Simulation summary

[Sr(C2H4NO2)(OH)(H2O)6] (solvent: water), distorted dodecahedral, singlet, ligand bound by 1 carboxyl O; ligand, in any protonation state: glycinate | B3LYP-D4/C-PCM with no outer waters | length of the bond between Sr and the carboxyl O of the ligand: 2.608 angstrom | bond distance between strontium and the hydroxyl oxygen: 2.572 angstrom | shortest Sr–Ow bond distance: 2.573 angstrom | maximum Sr–O(water) bond length: 2.745 angstrom